Computed values

formula, space group, case, method, remark, result, experiment
rhombohedral Ni3Sn, R-3m, constrained to the Ni3Fe lattice, LDA, -, N(E) within ~0.2 eV of EF 1.291 states/eV per atom; ⟨vF⟩ 2.260 10⁵ m/s; spin polarization around the Fermi energy -36.07 %; largest local magnetic moment (spin contribution) 0.344 Bohr magnetons, -
L12 NbIr3, -, -, LDA, -, N(E) within ~0.2 eV of EF 0.394 states/eV per atom; ⟨vF⟩ 6.150 10⁵ m/s, -
In4PSb3, P3m1, +1.6% biaxial strain in the (0001) plane, LDA, -, N(E) within ~0.2 eV of EF 0.065 states/eV per atom, -
trigonal Fe3CoPtNi, P3m1, ε_biax = -1.5% in the (0001) plane, PBEsol, -, N(E) within ~0.2 eV of EF 1.057 states/eV per atom; spin polarization around the Fermi energy 0.75 %; largest local magnetic moment (spin contribution) 2.486 Bohr magnetons, -
monoclinic PdAs2S6, C2/m, constrained to the PdSb2S6 lattice, LDA, -, N(E) within ~0.2 eV of EF 0.399 states/eV per atom, -
orthorhombic Ru3Co, Imm2, -1.5% axial strain in the [010] direction, PBEsol, -, "N(E) within ~0.2 eV of EF 1.007 states/eV per atom; ⟨vF⟩ 4.010 10⁵ m/s; spin polarization around the Fermi energy 4.27 %; largest local magnetic moment (spin contribution) 0.695 Bohr magnetons; strain energy per atom 4.865 meV/atom; σ (uniaxial, tension positive) -8.165 GPa", -
orthorhombic titanium monoboride (TiB), Pnma, ε_biax = -0.8% in the (001) plane, AM05, -, N(E) within ~0.2 eV of EF 0.495 states/eV per atom, -
rhombohedral AuIn2Sn2Sb, R3m, ε_biax = +2.4% in the (0001) plane, PBEsol, -, N(E) within ~0.2 eV of EF 0.463 states/eV per atom; mean in-plane normal stress in the tension-positive convention 0.921 GPa, -
tetragonal copper(II) sulfide (CuS), P4_2/mmc, -, LDA, -, N(E) within ~0.2 eV of EF 0.389 states/eV per atom; ⟨vF⟩ 6.283 10⁵ m/s, -
orthorhombic CoNiAl2, Pmm2, +1% axial strain in the [001] direction, PBE, -, "N(E) within ~0.2 eV of EF 0.637 states/eV per atom; ⟨vF⟩ 3.057 10⁵ m/s; strain energy per atom 0.673 meV/atom; σ (uniaxial, tension positive) 1.634 GPa", -
TaTi2VSi4, Pmm2, -, revTPSS, -, N(E) within ~0.2 eV of EF 0.562 states/eV per atom, -
HfZr2TiN4, P2/m, +3.6% biaxial strain in the (001) plane, PBEsol, -, N(E) within ~0.2 eV of EF 0.370 states/eV per atom; strain energy per atom 38.79 meV/atom; mean in-plane normal stress in the tension-positive convention 15.49 GPa, -
rhombohedral In2NP, R3m, -, PBE, -, N(E) within ~0.2 eV of EF 0.127 states/eV per atom, -
SrNi2Ag3, P6/mmm, +0.5% biaxial strain in the (0001) plane, r2SCAN, doubtful, N(E) within ~0.2 eV of EF 0.506 states/eV per atom, -
B2 MgAu, -, -, LDA (VWN), -, N(E) within ~0.2 eV of EF 0.281 states/eV per atom; ⟨vF⟩ 13.01 10⁵ m/s; directionally averaged bare plasma frequency 8.716 eV; orientation-averaged ρλ product 8.862 10⁻¹⁶ Ω m², -
tetragonal bismuth dioxide (BiO2), P4_2/mnm, at a pressure of 4 GPa, r2SCAN, -, N(E) within ~0.2 eV of EF 0.346 states/eV per atom, -
trigonal NbMoN2, P-3m1, ε_biax = -1% in the (10-10) plane, PBEsol, -, N(E) within ~0.2 eV of EF 0.376 states/eV per atom; ⟨vF⟩ 6.180 10⁵ m/s; strain energy per atom 4.891 meV/atom; mean in-plane normal stress in the tension-positive convention -7.431 GPa, -
monoclinic RhAg2Cu2Al5, Cm, -, PBE, -, N(E) within ~0.2 eV of EF 0.262 states/eV per atom, -
trigonal ZnMgGa2Ge2, P3m1, constrained to the LiMgGa2Ge2 lattice, PBEsol, -, N(E) within ~0.2 eV of EF 0.326 states/eV per atom, -
hexagonal copper(II) selenide (CuSe), P6_3mc, -, LDA, -, N(E) within ~0.2 eV of EF 0.721 states/eV per atom; ⟨vF⟩ 4.970 10⁵ m/s, -
tetragonal RuCoB2, I-4m2, constrained to the FeCoB2 lattice, AM05, -, N(E) within ~0.2 eV of EF 0.574 states/eV per atom, -
Ag2CuSn, Pmm2, -1% uniaxial strain along [001], LDA, -, N(E) within ~0.2 eV of EF 0.251 states/eV per atom, -
fcc Fe, Fm-3m, -, TPSS, not the ground state, N(E) within ~0.2 eV of EF 1.092 states/eV per atom; ⟨vF⟩ 3.128 10⁵ m/s; spin polarization around the Fermi energy -54.67 %; largest local magnetic moment (spin contribution) 2.561 Bohr magnetons, "ordered moment = 0.7 μB (γ, for Fe, neutron diffraction)"
tetragonal CaCuSnO4, I4mm, -, PBE, -, N(E) within ~0.2 eV of EF 0.120 states/eV per atom, -
rhombohedral Y2Ni3PCl, R3m, -, LDA, -, N(E) within ~0.2 eV of EF 0.510 states/eV per atom, -
rock-salt titanium nitride, -, ε_biax = -2% in the (110) plane, RPBE, -, N(E) within ~0.2 eV of EF 0.424 states/eV per atom; ⟨vF⟩ 6.957 10⁵ m/s; strain energy per atom 13.90 meV/atom; mean in-plane normal stress in the tension-positive convention -11.77 GPa, -
tetragonal Ti2TaAg3, P4/mmm, -, PBEsol, -, N(E) within ~0.2 eV of EF 1.034 states/eV per atom, -
D022-TiGa3, -, -3% axial strain in the [110] direction, WC, -, N(E) within ~0.2 eV of EF 0.342 states/eV per atom; ⟨vF⟩ 5.836 10⁵ m/s, -
β1-NiZn, -, +3% axial strain in the [100] direction, PBE, -, N(E) within ~0.2 eV of EF 0.326 states/eV per atom, -
rhombohedral WMo4, R-3m, -, LDA, -, N(E) within ~0.2 eV of EF 0.844 states/eV per atom, -
NiCo2Ge2, P3m1, -, PBE, -, N(E) within ~0.2 eV of EF 0.958 states/eV per atom, -
hexagonal bismuth monotelluride (BiTe), P6_3/mmc, -, PBE+D3(BJ), -, N(E) within ~0.2 eV of EF 0.819 states/eV per atom; ⟨vF⟩ 4.732 10⁵ m/s; E − E(P-3m1) 374.8 meV/atom, -